First-principles data

| Crystal | Symmetry | Case | Functional | Remark | Result | measured |
|---|---|---|---|---|---|---|
| tetragonal AgPb3 | I4/mmm | -0.75% biaxial strain in the (100) plane | EAM (force field) | - | strain-induced change in total energy 0.206 meV atom⁻¹; mean in-plane stress σ_∥ (positive = tensile) -0.172 GPa | - |
| rhombohedral FeNiO3 | R-3 | -1% biaxial strain in the (10-10) plane | PET-OMat-S (machine-learned potential) | - | strain-induced change in total energy 1.445 meV atom⁻¹; mean in-plane stress σ_∥ (positive = tensile) -2.333 GPa | - |
| trigonal Li6CdIn5 | P3m1 | - | GGA-PBEsol | - | V/N 18.9 Å^3/atom | - |
| trigonal ordered Sn0.2Si0.8C | P3m1 | -3.6% biaxial strain in the (0001) plane | HSE06 | - | calculated energy gap 0.99 eV | - |
| orthorhombic CuTaS3 | Pnma | +2% biaxial strain in the (001) plane | GGA-PBEsol | - | electron effective mass 1.05 m_e | - |
| hexagonal K5LiSe3 | P-62m | - | PET-OMat-S (machine-learned potential) | - | softest optical mode frequency at q = 0 (negative if unstable) 32.04 cm⁻¹ | - |
| trigonal SnSSe | P-3m1 | -0.8% biaxial strain in the (0001) plane | PBE+D3(BJ) | without LO-TO splitting | highest optical phonon frequency at Γ 326 cm⁻¹ | - |
| SrEu3O4 | Pm-3m | - | GGA-PBE | - | V/N 16.6 Å^3/atom | - |
| cubic ScPb2PTe6 | Fm-3m | - | GGA-PBEsol | - | ΔH_f -0.02 eV/atom | - |
| half-Heusler YNiBi | - | +3% biaxial strain in the (001) plane | GGA-PBEsol | - | calculated density 8.667 g cm⁻³; mean nearest-neighbour distance 2.811 angstrom; distance from yttrium to the closest atom in its first coordination shell 2.811 angstrom; maximum first-shell Y–neighbour separation r_max 2.811 angstrom; (001) out-of-plane strain -1.272 % | - |
| rhombohedral Li2TaNbO6 | R-3 | +1.5% uniaxial strain along [0001] | GGA-PBE | - | calculated direct band gap 2.935 eV | - |
| trigonal NbWSSe3 | P3m1 | +2% biaxial strain in the (0001) plane, other dimensions held | r²SCAN+rVV10 | - | DOS within ~0.2 eV of E_F 0.491 states/eV per atom | - |
| tetragonal Sr2ZrTiO6 | I4/m | - | HSEsol | - | calculated energy gap 4.21 eV | - |
| orthorhombic Ti3MoCN | Imm2 | +1.5% uniaxial strain along [010] | r²SCAN | - | cell parameter a 4.147 angstrom; b-axis length 4.317 angstrom; unit cell dimension c 8.695 angstrom; calculated density 5.666 g cm⁻³; mean nearest-neighbour distance 2.036 angstrom; distance from nitrogen to the closest atom in its first coordination shell 2.043 angstrom | - |
| rock-salt PbTe | - | +2.4% uniaxial strain along [001], other dimensions held | PBE0@PBE | - | calculated direct band gap 1.613 eV | unstrained PbTe (rocksalt, Fm-3m): smallest direct gap = 0.32 eV (300 K, direct) |
| orthorhombic Ni3Cd3AlAs | Pmm2 | at 2.5 GPa | GGA-PBEsol | - | cell parameter a 3.545 angstrom; b-axis length 8.226 angstrom; unit cell dimension c 4.110 angstrom; calculated density 8.524 g cm⁻³; mean nearest-neighbour distance 2.566 angstrom; distance from nickel to the closest atom in its first coordination shell 2.500 angstrom | - |